Computed values

formula  symmetry  case  method  remark  result
vitreous CaMgSi2O6  -  reaction Si-O + H2O → Si-OH + H-O of one molecule with one Si-O bond, one typical bond, r(Si–O) = 1.59 Å, CN(attacked Si) = 4 O, CN(leaving O) = 1 Si + 2 Ca, θ at O = 129°, 130° relative to the bond  rev-vdW-DF2 on r2SCAN+rVV10 geometries  barely checked against measurements; a learned potential made the glass; other bonds change too; probably about 0.2 eV too low, to judge by coupled cluster on molecules; the search is unsure in glasses with a metal; the highest of 2 saddles; the attacked bond doesn't fully break; a higher saddle may lie on the way  transition-state energy (relative to the free gas and the empty glass) 1.05 eV
(Mg, Ge)-codoped w-AlN with Mg on 25% and Ge on 25% of cation sites  -  fully relaxed, single Al24Mg12Ge12N48 SQS  r2SCAN+rVV10  -  effective coordination number of N 3.7; mean bond length of N 1.909 Å
amorphous mixed oxide of indium, gallium and zinc in the atomic proportions 2:1:1  -  In atom (bonded to 5 O and 1 H; to 6 O without the defect; 2.09 Å from the defect) at interstitial H (charge -1; as H on metal; nearest metals Zn at 1.6 Å, In at 2.1 Å, Ga at 2.7 Å, Zn at 2.8 Å and In at 3.2 Å)  r2SCAN  not checked against measurements; a learned potential made the glass; usually not the lowest form at this charge; without the cell's charged background, about 0.2 eV higher per unit of positive charge; with the core hole its sign may differ  initial-state In 1s binding-energy shift (relative to its element's mean in the defect-free film) -0.10 eV; initial-state In 1s binding-energy shift (relative to the same atom without the defect) 0.12 eV
the reaction CH2NH2* → CHNH2* + H* on Si-terminated tetragonal WSi2(112)  -  -  harmonic transition-state theory on RPBE//rev-vdW-DF2  the barrier may be too low, as DFT didn't follow the whole path  log10 of the forward rate constant in s⁻¹ (200 °C) 1.8; log10 of the forward rate constant in s⁻¹ (300 °C) 3.9; log10 of the forward rate constant in s⁻¹ (400 °C) 5.3
bare Cu(111) surface  -  tricarbonyl(2,3-dimethylbutadiene)ruthenium adsorbed on a full inhibitor layer of aniline (bound by aniline → C6H6N* + ½ H2; 5.4 per nm²), in-plane cell area 1.48 nm²  optB88-vdW//r2SCAN+rVV10  not checked against measurements  molecular adsorption energy (negative if bound) -0.63 eV
gaseous 1,5-cyclooctadiene (cod)  -  C atom (bonded to 2 H and 2 C; one of 4 alike), isolated-molecule calculation  r2SCAN+rVV10  -  bond length C-H 1.09 Å; shortest bond length C-C 1.50 Å; longest bond length C-C 1.54 Å
gaseous SiEt(OMe)2⁺  -  singlet, cation of: ethyldimethoxosilicon  ωB97X-D3(BJ)  -  zero-point energy 4.164 eV
gas-phase ion-pair formation e⁻ + Ni(EtCp)F → Ni(EtCp)⁺ + F⁻ + e⁻  -  -  ωB97M-V//ωB97X-D3(BJ)  not checked against measurements; a ground state's spin is unsure  thermochemical threshold energy at 0 K 8.52 eV
H_i in the interfacial region of SiO2 on Si(110)  -  7.5 Å into the Si from interface 2, bonded to 2 Si at charge +1, bonded to 1 Si at charge -1  HSE06  one site in one model; a metastable level; this method missed its lab check  transition level above valence band of amorphous SiO2 (0/-1) 4.19 eV; transition level below conduction band of amorphous SiO2 (0/-1) 3.29 eV
4H-carborundum  P6_3mc  I on the C site (I_{C}), site 2b, first coordination shell 4 × Si, average site–Si distance 1.88 Å  DD-RSH-CAM  -  zero phonon line (hole capture at charge +2) 1.86 eV; relaxation energy (hole capture at charge +2) 0.40 eV; mean phonon energy (hole capture at charge +2) 73 meV; lower bound on the Huang Rhys factor (hole capture at charge +2) 5.5; classical barrier to nonradiative capture (hole capture at charge +2) 1.32 eV; emission peak if radiative (hole capture at charge +2) 1.46 eV
dissociative attachment process e + InCl(OH)2 → Cl + In(OH)2⁻ in the gas phase  -  -  r2SCAN-D4//ωB97X-D3(BJ)  not checked against measurements  thermochemical threshold energy at 0 K 1.41 eV
otherwise H-covered Si(111)  -  reaction SiH3Cl(g) → SiH3* + Cl* (dissociative adsorption) at two neighbouring top atoms (bare Si and bare Si), 1.15 nm² cell  HSE06-D3(BJ)//r2SCAN+rVV10  not checked against measurements  adsorption energy before reaction (negative if bound) -0.42 eV; reaction energy (from the separated reactants to the product) -2.77 eV